DFT results

Formula	Case	Functional	Remark	Isotropic hyperfine constant A_iso of ¹¹⁵In [MHz]	A_min(¹¹⁵In) (hyperfine principal value of smallest magnitude) [MHz]	Principal hyperfine parameter A_ii of ¹¹⁵In (second largest in magnitude) [MHz]	¹¹⁵In hyperfine coupling tensor principal component (largest in magnitude) [MHz]
non-crystalline InGaZnO₄	In atom (neighbours O at 2.12, 2.26 and 2.49 Å; H at 1.88 Å; nearest metal Ga at 2.87 Å; 1.88 Å from the defect) with the most spin in its sphere at an O vacancy with one H 2.7 Å away (charge 0; as H on metal; the missing O was bonded to 1 In, 1 Ga and 1 Zn; the metals nearest to the vacant site are In at 2.0 Å, Zn at 2.1 Å, Zn at 2.3 Å, Zn at 3.1 Å and In at 3.2 Å)	LAK on r2SCAN geometries	not checked against measurements; a learned potential made the glass; the structure isn't a minimum in HSE06; it may ionize in a larger cell; the isotropic part lacks core polarization; this form is never the stable one in HSE06	5133	5058	5068	5274
amorphous 4:1:1 indium-gallium-zinc oxide	In atom (neighbours O at 2.02, 2.04, 2.08 and 2.12 Å; nearest metal In at 3.31 Å; 2.71 Å from the defect) at an O vacancy (charge +1; the missing O was bonded to 2 In, 1 Ga and 1 Zn; nearest metals Zn at 1.9 Å, Ga at 2.0 Å, In at 2.5 Å, In at 2.7 Å and Ga at 3.2 Å)	r2SCAN	not checked against measurements; a learned potential made the glass; the structure isn't a minimum in HSE06; this method's Ga and In couplings were 30 to 70% too small in two measured radicals; the isotropic part lacks core polarization; this form is never the stable one in HSE06	-27.8	-26.9	-27.2	-29.4
non-crystalline In-Zn oxide of metal composition In:Zn = 5:1	In atom (neighbours O at 2.03, 2.08, 2.10, 2.13 and 2.23 Å; nearest metal In at 3.26 Å; 2.76 Å from the defect) at interstitial H (charge 0; as H on metal; nearest metals Zn at 1.8 Å, In at 2.2 Å, In at 2.8 Å, In at 3.0 Å and Zn at 3.1 Å)	LAK on r2SCAN geometries	a learned potential made the glass; the structure isn't a minimum in HSE06; the isotropic part lacks core polarization; this form is never the stable one in HSE06	-42.0	-41.3	-42.2	-42.6